Compound	Symmetry	Method	Energy at which direct absorption first reaches 1 per micrometre [eV]	Calculated offset of the absorption onset above the band gap [eV]	Energy at which direct absorption first reaches 10 per micrometre [eV]	Direct absorption coefficient at 589 nm [per μm]	Ideal PCE at 0.5 μm absorber thickness (direct transitions only) [%]
orthorhombic gallium monosulfide	#58	r²SCAN shifted to the HSE06 gap	2.93	0.28	3.40	0.00	4.8
AgZnIrF6	P-31c	r²SCAN shifted to the HSE06 gap+SOC	4.00	0.75	5.09	0.00	0.2
tetragonal Cs2EuI4	#139	r²SCAN+rVV10 shifted to the HSE06 gap	3.02	0.01	3.88	0.00	3.8
β-Gd2B4O9	-	r²SCAN shifted to the HSE06 gap	7.33	0.12	7.89	0.00	0.0
MgCrF5	P212121	r²SCAN+U shifted to the HSE06 gap	5.59	0.24	8.00	0.00	0.0
rhombohedral ordered Cs0.5Rb0.375Na0.125H	#166	r²SCAN+rVV10 shifted to the HSE06 gap	3.19	0.29	3.91	0.00	2.7
tetragonal AgBiMo2O8	#82	r²SCAN shifted to the HSE06 gap	3.54	0.10	3.74	0.00	1.1
triclinic Rb4CuCo2O7	#2	r²SCAN+U shifted to the HSE06 gap	2.91	0.09	3.44	0.00	2.7
trigonal Li2CdO2	#164	r²SCAN shifted to the HSE06 gap	4.04	0.43	4.53	0.00	0.0
SrZrV2O8	C2/m	r²SCAN shifted to the HSE06 gap	4.64	0.15	5.17	0.00	0.0
triclinic FrAm(SO4)2	#2	r²SCAN shifted to the HSE06 gap	3.49	0.08	5.86	0.00	0.8
monoclinic C7H12O6	#4	r²SCAN+rVV10 shifted to the HSE06 gap	6.13	0.10	7.04	0.00	0.0
Np2O(PO4)2	Cmce	r²SCAN shifted to the HSE06 gap	3.43	0.04	3.99	0.00	1.5
C22H36N4O8	P-1	r²SCAN+rVV10 shifted to the HSE06 gap	4.90	0.00	4.90	0.00	0.0
24R-carborundum	-	r²SCAN shifted to the HSE06 gap	4.44	1.84	5.71	0.00	0.0
Sr3Fe2O5Cl2	I4/mmm	r²SCAN+U shifted to the HSE06 gap	3.85	0.19	3.99	0.00	0.2
rhombohedral Na2CaMnCl6	#146	r²SCAN+U+rVV10 shifted to the HSE06 gap	6.43	0.60	6.61	0.00	0.0
monoclinic KFe3(HPO4)2(H2PO4)F2	#15	r²SCAN+U shifted to the HSE06 gap	3.94	0.10	6.74	0.00	0.0
monoclinic tripotassium hexacyanoferrate	#14	r²SCAN shifted to the HSE06 gap	3.21	0.09	4.77	0.00	0.7
triclinic KYGe2Br8	#2	r²SCAN+rVV10 shifted to the HSE06 gap	3.80	0.00	3.98	0.00	0.2
tetragonal ordered BaW0.5Mo0.5O4	#82	r²SCAN shifted to the HSE06 gap	5.77	0.08	5.89	0.00	0.0
monoclinic TlCdO(PO4)	#15	r²SCAN shifted to the HSE06 gap	3.92	1.18	4.81	0.00	0.5
C12H11NO3	P-1	r²SCAN+rVV10 shifted to the HSE06 gap	4.39	0.16	4.90	0.00	0.0
trigonal potassium chlorosulfonate	#164	r²SCAN shifted to the HSE06 gap	6.73	0.73	7.28	0.00	0.0
rhombohedral Rb4MnBr6	#167	r²SCAN+U+rVV10 shifted to the HSE06 gap	5.16	0.45	5.69	0.00	0.0
triclinic C13H17N3O4	#2	r²SCAN+rVV10 shifted to the HSE06 gap	3.28	0.04	5.20	0.00	1.0
orthorhombic ordered Cs0.2K0.8I	#71	r²SCAN+rVV10 shifted to the HSE06 gap	4.96	0.03	5.66	0.00	0.0
triclinic CsPb2CrBr8	#2	r²SCAN+U+rVV10 shifted to the HSE06 gap	3.12	0.15	3.58	0.00	3.3
rhombohedral NiPdF6	#148	r²SCAN+U shifted to the HSE06 gap	3.57	0.21	3.75	0.00	1.0
monoclinic C6H12N2O5	#15	r²SCAN+rVV10 shifted to the HSE06 gap	7.34	0.14	7.80	0.00	0.0
TlSrMoF6	P-31c	r²SCAN+U shifted to the HSE06 gap	4.25	0.26	5.98	0.00	0.0
orthorhombic ordered RbI0.75Cl0.25	#65	r²SCAN+rVV10 shifted to the HSE06 gap	4.92	0.11	5.90	0.00	0.0